Calculated properties

Formula	Space group	System	Functional	Remark	Result
V2In2O7	C2/m, No. 12	-	AM05	-	largest atomic spin magnetic moment 0.957 μB
Pd4SrSi4(100) surface	I4/m, No. 87	8.3 Å film	optB86b-vdW	-	work function φ 4.33 eV
Ga2Pt2FeMnTi2	P-4m2, No. 115	substitutional Ir on the Pt site (site 2 of 2), 1 in 8	PBEsol+DMFT	-	maximum long-time d-shell magnetic moment in the paramagnetic phase 3.050 μB; maximum equal-time d-shell moment 3.306 μB
Ni4HfSi2	P4_2/mnm, No. 136	-	DFT (PBEsol)	-	electronic density of states near the Fermi level (within about 0.4 eV) 0.742 states/eV per atom
PtTeSeS3	P1, No. 1	-	PET-OMat-S (machine-learned potential)	doubtful: it includes the strain energy of another functional's geometry	PtTeSe4–PtTeS4 mixing energy (C2/m endmembers as reference) 3.712 meV per atom
tetragonal yttrium oxychloride(100) surface	P4/nmm, No. 129	5.8 Å film	optB88-vdW	-	EA 2.22 eV
Rh3V2(010) surface	Immm, No. 71	7.1 Å film	HISS	-	calculated VBM–CBM gap 0.00 eV
FeGa3	P42/mnm	Ta substituting for Fe, 1 in 8	r²SCAN+rVV10	doubtful	substitution energy E_sub 1.69 eV
Bi2S2Te	R-3m, No. 166	-	r²SCAN+D3(BJ)	-	CBM effective mass 0.19 m0
Ni5Pt7	P2/m, No. 10	-	DFT (r2SCAN)	-	electronic density of states near the Fermi level (within about 0.4 eV) 1.024 states/eV per atom; DOS spin polarization near E_F -48.52 %; largest atomic spin magnetic moment 1.001 μB
manganese tungstate	Cmcm, No. 63	neutral O-site vacancy (3-fold site), 36-atom cell	DFT (PBEsol)	not the ground state	net spin magnetic moment per cell 30 μB; largest atomic spin magnetic moment 4.167 μB
ScAuAl	P-62c	Ag substituting for Au (next to 6 Al and 3 Sc), 1 in 12	DFT-LDA	doubtful: the cells may differ in a second way, such as a distortion that only some of them made, so their differences needn't come from the stated change	electronic density of states near the Fermi level (within about 0.4 eV) 0.388 states/eV per atom